Computed values

Calculations on a (110) slab of Mg4Ag5Bi intermetallic (space group P4/mmm, #123) (7.1 Å film) with HISS yield a DOS near EF (about ±0.2 eV) of 0.306 states/eV per atom. With HSE, we obtain for the (100) surface of GaSb (space group I-4m2) (13.6 Å film) a DOS near EF (about ±0.2 eV) of 0.335 states/eV per atom. Calculations on a (110) slab of Sr2Ca intermetallic (space group I4/mmm, #139) (11.6 Å film) with r²SCAN+D4 yield a DOS near EF (about ±0.2 eV) of 1.244 states/eV per atom. With r²SCAN, we obtain for a (11-20) slab of V4AlC2P (space group P-6m2, #187) (5.9 Å film) a DOS near EF (about ±0.2 eV) of 0.815 states/eV per atom. With r²SCAN, we obtain for the (100) surface of LaSnO (space group P4/nmm) (10.1 Å film) (remark: doubtful) a DOS near EF (about ±0.2 eV) of 0.231 states/eV per atom. Calculations on a (010) slab of CoCuInBi intermetallic (space group Pmc21, #26) (16.4 Å film) with vdW-DF2 yield a DOS near EF (about ±0.2 eV) of 0.786 states/eV per atom. With GGA-PBEsol, we obtain for a (010) slab of WMoIrAg intermetallic (space group Pmm2, #25) (11.2 Å film) a DOS near EF (about ±0.2 eV) of 0.870 states/eV per atom. Calculations on a (001) film of Ti5O2 (about 8 Å thick, with Zr for the outermost Ti) with rev-vdW-DF2 yield a DOS near EF (about ±0.2 eV) of 0.841 states/eV per atom. Calculations on Hf3RhCo2 intermetallic (space group P4/mmm, #123) with GGA-PBEsol yield a DOS near EF (about ±0.2 eV) of 0.994 states/eV per atom, a spin polarization near the Fermi level of -7.85 % and a maximum local spin moment of 0.338 Bohr magnetons. With HSEsol+SOC, we obtain for a (100)-oriented slab of tin telluride (SnTe5) (about 11 Å thick, with S for the outermost Te) a DOS near EF (about ±0.2 eV) of 0.343 states/eV per atom. Calculations on nickel germanide (Ni3Ge) (space group Pmmn, #59) with DFT-LDA yield a DOS near EF (about ±0.2 eV) of 0.650 states/eV per atom. Calculations on the (10-10) surface of ZrPtSi (space group P63mc) (10.9 Å film) with HSE12s (remark: doubtful: the cells may differ in a second way, such as a distortion that only some of them made, so their differences needn't come from the stated change) yield a DOS near EF (about ±0.2 eV) of 0.569 states/eV per atom.